monoclinic ordered AlSe0.5S0.5 (space group P2/m); rVV10; bulk modulus B0: 33 GPa